Calculated properties

- trigonal GeSi5C5Sn in P3m1: r2SCAN+rVV10 density of states within about 0.4 eV of the Fermi level 0.133 states/eV per atom